CrWN2 in P-6m2 / revPBE (remark: doubtful: it includes the strain energy of another functional's geometry) / ΔE relative to the P-62m configuration 64.26 meV/atom